Task: estimate the HSE06 on r2SCAN geometries result for an O atom (neighbours Ga at 1.80 Å (which has 4 O), Zn at 1.86 Å (4 O), Zn at 1.94 Å (4 O); 2.52 Å from the defect) at an O vacancy (charge +2; the missing O was bonded to 1 In, 1 Ga and 1 Zn; nearest metals In at 1.7 Å, Zn at 2.1 Å, Zn at 3.0 Å, Ga at 3.1 Å and Ga at 3.4 Å) in non-crystalline InGaZnO₄ (remark: such values missed their lab check; a learned potential made the glass; includes a lasting rearrangement of the glass).
Answer: ¹⁷O NMR quadrupolar coupling parameter C_Q 5.00 MHz and asymmetry parameter η of the electric field gradient tensor 0.17